{"formula": "Si-Mg-O-N glass (cation ratio Si:Mg = 70:30, N/(N+O) = 0.31)", "xc": "r2SCAN+rVV10", "remark": "a learned potential made the glass", "Cahill-Pohl minimum thermal conductivity at 300 K [W/(m K)]": 1.3, "Cahill-Pohl minimum thermal conductivity at high temperature [W/(m K)]": 1.7, "longitudinal speed of sound [km/s]": 7.46, "transverse speed of sound [km/s]": 4.19}